When Br2PtTe [P2_1/m] (at the lattice parameters of PtTeCl2) is calculated with r2SCAN+rVV10 (remark: without LO-TO splitting), the top optical phonon is 228 cm⁻¹.
We ran Stillinger-Weber (force field) on Cd4S2SeTe [R3m] (+1.5% uniaxial deformation along [1-100], cell otherwise fixed) (remark: without LO-TO splitting) and found that its top optical phonon is 357 cm⁻¹.
When NbPt [Amm2] is calculated with DFT-PBEsol (remark: without LO-TO splitting), the top optical phonon is 223 cm⁻¹.
We ran MACE-MPA-0+D3(BJ) (machine-learned potential) on Cl2Se2Th [C2/m] ((001) biaxial strain, ε = -3%) (remark: without LO-TO splitting) and found that its top optical phonon is 264 cm⁻¹.
We ran rev-vdW-DF2 on CuAlSe2 (copper aluminum diselenide) [P3m1] (remark: without LO-TO splitting) and found that its top optical phonon is 403 cm⁻¹.
We ran DFT-PBEsol on AlAu6Ta [P4/mmm] (remark: without LO-TO splitting) and found that its top optical phonon is 249 cm⁻¹.
When CoNi3S4 [P-43m] is calculated with MACE-MPA-0 (machine-learned potential) (remark: without LO-TO splitting), the top optical phonon is 333 cm⁻¹.
We ran MACE-MPA-0 (machine-learned potential) on AgInTiZr [P4mm] (remark: without LO-TO splitting) and found that its top optical phonon is 204 cm⁻¹.